Simulation summary

* In2TiF6 (C2/m), O substituting for F (site 1 of 2), 1 in 18: SevenNet-0 (machine-learned potential) substitution energy 0.56 eV
* AgNa2SbCl6 (R3), neutral vacancy on the sodium sublattice (site 1 of 2), 40 atoms/cell: r2SCAN calculated widest gap near the Fermi level 2.518 eV, calculated gap between filled and empty levels 0.000 eV
* Zn3PbS4 (Pm-3m): MN15-L density of states within about 0.4 eV of the Fermi level 0.131 states/eV per atom
* Ni2Al9 (P21/c), Hg substituting for Al (site 5 of 5), 1 in 36: rev-vdW-DF2 density of states within about 0.4 eV of the Fermi level 0.325 states/eV per atom
* ZrAuCu (P-6m2): HSE06 density of states within about 0.4 eV of the Fermi level 0.510 states/eV per atom
* Mo3S5Te (Cm): HSE06+D3 lattice constant a 13.09 Å, lattice constant b 3.195 Å, lattice constant c 9.862 Å, density 5.581 g/cm³, mean distance to the nearest neighbour 2.412 Å, β of the conventional cell 123.8 °
* AuAgSb (F-43m), neutral Sb vacancy, 24-atom cell: r2SCAN density of states within about 0.4 eV of the Fermi level 0.356 states/eV per atom
* Ti5Mo3N4 (Pmm2), Nb substituting for Mo (site 1 of 3), 1 in 6: HSE06 substitution energy -0.85 eV